DFT results

low-density a-InGaZnO4 model with ρ = 5.24 g·cm⁻³, Zn atom (bonded to 5 O; 3.54 Å from the defect) at an O vacancy holding two H (charge 0; as two H on metals; the missing O was bonded to 2 Ga and 2 Zn; nearest metals Ga at 1.8 Å, Zn at 2.1 Å, Ga at 2.7 Å, Zn at 2.7 Å and Zn at 3.6 Å) | r2SCAN (remark: not checked against measurements; a learned potential made the glass; includes a lasting rearrangement of the glass; with the core hole its sign may differ) | Zn 1s binding energy shift without final-state effects, relative to the Zn average in the defect-free film -0.45 eV | Zn 1s binding energy shift without final-state effects, relative to the same atom in the absence of the defect -0.12 eV